First-principles data

[RPBE + Boltzmann transport] hexagonal Cu2La (P6/mmm) (remark: the same calculation in r2SCAN missed its lab check): electrical resistivity due to phonon scattering at 295 K, current along a = 16.2 uOhm cm, electrical resistivity due to phonon scattering at 295 K, current along c = 28.1 uOhm cm, direction-averaged phonon-limited resistivity at 295 K = 18.9 uOhm cm
[r2SCAN + Boltzmann transport] C49-titanium disilicide (remark: this method missed its lab check): electrical resistivity due to phonon scattering at 295 K, current along a = 13.8 uOhm cm, phonon-limited electrical resistivity along b at 295 K = 36.8 uOhm cm, electrical resistivity due to phonon scattering at 295 K, current along c = 13.0 uOhm cm, direction-averaged phonon-limited resistivity at 295 K = 17.0 uOhm cm
[r2SCAN + Boltzmann transport with electron-phonon scattering] rock-salt scandium monophosphide (Fm-3m) (remark: this method missed its lab check): resistivity due to electron-phonon scattering at 295 K = 15.8 uOhm cm, λ_mfp at 295 K, from ρλ/ρ_e-ph = 31.1 nm
[r2SCAN + Boltzmann transport] fcc aluminium: resistivity due to electron-phonon scattering at 295 K = 2.15 uOhm cm, resistivity due to electron-phonon scattering at 373 K = 2.83 uOhm cm, resistivity due to electron-phonon scattering at 673 K = 5.29 uOhm cm
[r2SCAN + Boltzmann transport with electron-phonon scattering] h-TiAl2, setting with a shortest and b longest (remark: this method missed its lab check): electrical resistivity due to phonon scattering at 295 K, current along a = 11.9 uOhm cm, phonon-limited electrical resistivity along b at 295 K = 16.7 uOhm cm, electrical resistivity due to phonon scattering at 295 K, current along c = 22.0 uOhm cm, resistivity due to phonon scattering at T = 295 K (1/σ_avg, with σ averaged over directions) = 15.9 uOhm cm, λ_mfp at 295 K, from ρλ/ρ_e-ph = 11.7 nm
[r2SCAN + Boltzmann transport with electron-phonon scattering] orthorhombic platinum digermanide (PtGe2) (Pnnm), cell edges c, a, b in order of increasing length (remark: this method missed its lab check): electrical resistivity due to phonon scattering at 295 K, current along a = 32.0 uOhm cm, phonon-limited electrical resistivity along b at 295 K = 18.4 uOhm cm, electrical resistivity due to phonon scattering at 295 K, current along c = 39.6 uOhm cm, resistivity due to phonon scattering at T = 295 K (1/σ_avg, with σ averaged over directions) = 27.1 uOhm cm, λ_mfp at 295 K, from ρλ/ρ_e-ph = 6.06 nm
[RPBE + Boltzmann transport] hexagonal InPdLu (P-62m) (remark: the same calculation in r2SCAN missed its lab check): electrical resistivity due to phonon scattering at 295 K, current along a = 56.5 uOhm cm, electrical resistivity due to phonon scattering at 295 K, current along c = 25.7 uOhm cm, direction-averaged phonon-limited resistivity at 295 K = 40.4 uOhm cm
[RPBE + Boltzmann transport] LiRuGa2 (Fm-3m) (remark: the same calculation in r2SCAN missed its lab check): resistivity due to electron-phonon scattering at 295 K = 20.7 uOhm cm, resistivity due to electron-phonon scattering at 373 K = 26.4 uOhm cm, resistivity due to electron-phonon scattering at 673 K = 48.3 uOhm cm
[r2SCAN with spin–orbit coupling + Boltzmann transport] hexagonal close-packed rhenium (remark: the phonons aren't converged; the lattice has imaginary phonons at 295 K in one or more functionals): electrical resistivity due to phonon scattering at 295 K, current along a = 16.9 uOhm cm, electrical resistivity due to phonon scattering at 295 K, current along c = 13.8 uOhm cm, direction-averaged phonon-limited resistivity at 295 K = 15.7 uOhm cm
[RPBE + Boltzmann transport with electron-phonon scattering] tetragonal Au2Lu (I4/mmm) (remark: the same calculation in r2SCAN missed its lab check): electrical resistivity due to phonon scattering at 295 K, current along a = 9.53 uOhm cm, electrical resistivity due to phonon scattering at 295 K, current along c = 7.39 uOhm cm, resistivity due to phonon scattering at T = 295 K (1/σ_avg, with σ averaged over directions) = 8.69 uOhm cm, λ_mfp at 295 K, from ρλ/ρ_e-ph = 18.0 nm
[r2SCAN with spin–orbit coupling + Boltzmann transport] Li2PdGa (F-43m) (remark: the same calculation in r2SCAN missed its lab check): resistivity due to electron-phonon scattering at 295 K = 8.74 uOhm cm, resistivity due to electron-phonon scattering at 373 K = 11.3 uOhm cm, resistivity due to electron-phonon scattering at 673 K = 21.0 uOhm cm
[r2SCAN + Boltzmann transport] tetragonal Cu2CaGe2 (I4/mmm) (remark: this method missed its lab check): electrical resistivity due to phonon scattering at 295 K, current along a = 11.9 uOhm cm, electrical resistivity due to phonon scattering at 295 K, current along c = 7.17 uOhm cm, direction-averaged phonon-limited resistivity at 295 K = 9.75 uOhm cm